rutile TiO<sub>2</sub> (#136), vanadium at the Ti position, charge -1, spin 1, about D2h symmetry, nucleus: Ti with 6 O at 1.92 to 2.02 Å, 3.54 Å from the atom with the most spin, mean of 4 alike by hybrid DFT (HSE06) (remark: not checked against measurements) → ⁴⁷Ti quadrupolar coupling constant -14.4 MHz, electric field gradient asymmetry parameter 0.27